{"compound": "Ag2AlSbS4", "space_group": "P1", "method": "r2SCAN meta-GGA", "largest longitudinal piezoelectric stress constant [C/m2]": 1.30, "maximum longitudinal piezoelectric strain constant [pC/N]": 37.4, "maximum shear piezoelectric charge constant [pC/N]": 75.7, "hydrostatic d coefficient magnitude [pC/N]": 14.8, "max. longitudinal piezo voltage constant g [mV m/N]": 177, "highest thickness coupling coefficient k_t² [%]": 12.8}
{"compound": "AgAlSiO4", "space_group": "I-4", "method": "r2SCAN meta-GGA", "largest longitudinal piezoelectric stress constant [C/m2]": 0.27, "maximum longitudinal piezoelectric strain constant [pC/N]": 3.7, "maximum shear piezoelectric charge constant [pC/N]": 7.5, "hydrostatic d coefficient magnitude [pC/N]": 0.0, "max. longitudinal piezo voltage constant g [mV m/N]": 66.6, "highest thickness coupling coefficient k_t² [%]": 1.0}
{"compound": "GaO", "space_group": "P4_12_12", "method": "r2SCAN meta-GGA", "largest longitudinal piezoelectric stress constant [C/m2]": 0.00, "maximum longitudinal piezoelectric strain constant [pC/N]": 0.0, "maximum shear piezoelectric charge constant [pC/N]": 2.4, "hydrostatic d coefficient magnitude [pC/N]": 0.0, "max. longitudinal piezo voltage constant g [mV m/N]": 0.0, "highest thickness coupling coefficient k_t² [%]": 0.0}
{"compound": "CaMgP2Se6", "space_group": "R3", "method": "r²SCAN+rVV10 and r²SCAN", "largest longitudinal piezoelectric stress constant [C/m2]": 0.08, "maximum longitudinal piezoelectric strain constant [pC/N]": 1.6, "maximum shear piezoelectric charge constant [pC/N]": 3.3, "hydrostatic d coefficient magnitude [pC/N]": 0.6, "max. longitudinal piezo voltage constant g [mV m/N]": 19.8, "highest thickness coupling coefficient k_t² [%]": 0.1}
{"compound": "SrCa(CO3)2", "space_group": "Pmc21", "method": "r2SCAN meta-GGA", "largest longitudinal piezoelectric stress constant [C/m2]": 0.20, "maximum longitudinal piezoelectric strain constant [pC/N]": 4.7, "maximum shear piezoelectric charge constant [pC/N]": 7.3, "hydrostatic d coefficient magnitude [pC/N]": 1.1, "max. longitudinal piezo voltage constant g [mV m/N]": 80.3, "highest thickness coupling coefficient k_t² [%]": 0.4}
{"compound": "Pb2NbO2(SeO3)2Cl", "space_group": "P21", "method": "r2SCAN meta-GGA", "largest longitudinal piezoelectric stress constant [C/m2]": 1.04, "maximum longitudinal piezoelectric strain constant [pC/N]": 10.0, "maximum shear piezoelectric charge constant [pC/N]": 11.1, "hydrostatic d coefficient magnitude [pC/N]": 11.1, "max. longitudinal piezo voltage constant g [mV m/N]": 36.8, "highest thickness coupling coefficient k_t² [%]": 3.9}
{"compound": "Bi6HfO8(PO4)2", "space_group": "C2", "method": "r2SCAN meta-GGA", "largest longitudinal piezoelectric stress constant [C/m2]": 1.95, "hydrostatic d coefficient magnitude [pC/N]": 19.1, "highest thickness coupling coefficient k_t² [%]": 8.1, "peak electromechanical coupling k² of the shear thickness mode [%]": 10.6, "maximum effective transverse piezoelectric coefficient e_31,f [C/m2]": 1.07, "(e_31,f²/ε)_max [GPa]": 3.0}
{"compound": "KZn4Sb3O12", "space_group": "R3", "method": "r2SCAN meta-GGA", "largest longitudinal piezoelectric stress constant [C/m2]": 0.44, "maximum longitudinal piezoelectric strain constant [pC/N]": 4.5, "maximum shear piezoelectric charge constant [pC/N]": 9.0, "hydrostatic d coefficient magnitude [pC/N]": 0.3, "max. longitudinal piezo voltage constant g [mV m/N]": 54.7, "highest thickness coupling coefficient k_t² [%]": 1.2}
{"compound": "BaNiFeF7", "space_group": "Cc", "method": "r²SCAN+U and HSE06", "largest longitudinal piezoelectric stress constant [C/m2]": 0.18, "maximum longitudinal piezoelectric strain constant [pC/N]": 2.3, "maximum shear piezoelectric charge constant [pC/N]": 4.0, "hydrostatic d coefficient magnitude [pC/N]": 2.0, "max. longitudinal piezo voltage constant g [mV m/N]": 26.3, "highest thickness coupling coefficient k_t² [%]": 0.4}
{"compound": "ordered In0.875Al0.125P", "space_group": "F-43m", "method": "r²SCAN+rVV10 and r²SCAN", "largest longitudinal piezoelectric stress constant [C/m2]": 0.05, "maximum longitudinal piezoelectric strain constant [pC/N]": 0.5, "maximum shear piezoelectric charge constant [pC/N]": 0.9, "hydrostatic d coefficient magnitude [pC/N]": 0.0, "max. longitudinal piezo voltage constant g [mV m/N]": 5.0, "highest thickness coupling coefficient k_t² [%]": 0.0}
{"compound": "ordered Sc0.25Ga0.75N", "space_group": "Cm", "method": "r2SCAN meta-GGA", "largest longitudinal piezoelectric stress constant [C/m2]": 1.02, "maximum longitudinal piezoelectric strain constant [pC/N]": 5.7, "maximum shear piezoelectric charge constant [pC/N]": 8.3, "hydrostatic d coefficient magnitude [pC/N]": 0.6, "max. longitudinal piezo voltage constant g [mV m/N]": 50.4, "highest thickness coupling coefficient k_t² [%]": 3.4}
{"compound": "Na5Nd4Ge4O16F", "space_group": "I-4", "method": "r2SCAN meta-GGA", "largest longitudinal piezoelectric stress constant [C/m2]": 0.14, "maximum longitudinal piezoelectric strain constant [pC/N]": 1.8, "maximum shear piezoelectric charge constant [pC/N]": 6.1, "hydrostatic d coefficient magnitude [pC/N]": 0.0, "max. longitudinal piezo voltage constant g [mV m/N]": 15.9, "highest thickness coupling coefficient k_t² [%]": 0.1}